Computed values

crystal & system & theory & remark & E$_B$(Ga 2p) − ⟨E$_B$(Ga 2p, defect-free film)⟩ [eV] \\
\hline
amorphous InGaZnO4 of low density (4.75 g/cm³) & Ga atom (neighbours O at 1.82, 1.88 and 1.91 Å; H at 1.55 Å; nearest metal Zn at 2.96 Å; 1.55 Å from the defect) at an O vacancy holding one H (charge -1; as H on metal; the missing O was bonded to 2 In and 1 Ga; nearest metals Ga at 1.7 Å, In at 2.6 Å, Ga at 3.2 Å, Zn at 3.3 Å and In at 3.5 Å) & LAK ΔSCF on r²SCAN geometries & not checked against measurements; a learned potential made the glass; it may ionize in a larger cell; metals trap two of the electrons, and in HSE06 such forms are almost never as stable as charge +1; without the cell's charged background, about 0.2 eV higher per unit of positive charge & -0.01 \\
glassy Ga$_2$O$_3$ & Ga atom (with a share of the trapped electrons; neighbours O at 1.91, 1.93 and 2.07 Å; nearest metal Ga at 2.58 Å; 1.48 Å from the defect) at an O vacancy (charge 0; the missing O was bonded to 3 Ga; nearest metals Ga at 1.5 Å, Ga at 1.7 Å, Ga at 2.2 Å, Ga at 3.3 Å and Ga at 3.5 Å) & r²SCAN ΔSCF & not checked against measurements; a learned potential made the glass & -0.07 \\